Simulation summary

With r²SCAN + a Boltzmann size-effect model, we obtain for Pd$_{5}$MgP in P4/mmm, no. 123 ((100) top surface, current along [010], single crystal with fully diffuse surfaces) (remark: not checked against measurements; its bulk resistivity comes from a calculation that missed its lab check) a resistivity of a 5 nm wide square wire at 295 K of 44.5 micro-ohm cm, a resistivity of a 10 nm wide square wire at 295 K of 28.7 micro-ohm cm and a resistivity of a 20 nm wide square wire at 295 K of 20.5 micro-ohm cm.

With r²SCAN + a Boltzmann size-effect model, we obtain for Heusler InNi$_{2}$Mg in Fm$\bar{3}$m, no. 225 (averaged over orientations, single crystal with fully diffuse surfaces) (remark: not checked against measurements; its bulk resistivity comes from a calculation that missed its lab check) a resistivity of a 5 nm wide square wire at 295 K of 22.4 micro-ohm cm, a resistivity of a 10 nm wide square wire at 295 K of 14.6 micro-ohm cm, a resistivity of a 20 nm wide square wire at 295 K of 10.5 micro-ohm cm and a resistivity of a 50 nm wide square wire at 295 K of 7.98 micro-ohm cm.